First-principles data

TiTa3Co2 in Fmm2, No. 42 by r²SCAN -> field gradient Vzz (Ti) 2.57 ×10²¹ V/m², field gradient's asymmetry (Ti) 0.26, quadrupole coupling size (Ti) 15.3 MHz, highest NQR line (Ti) 3.27 MHz, field gradient Vzz (Co) 1.03 ×10²¹ V/m², field gradient's asymmetry (Co) 0.58
BaCu(SeO4)2 in P-1, No. 2 by r²SCAN+U -> formation energy -1.3 eV per atom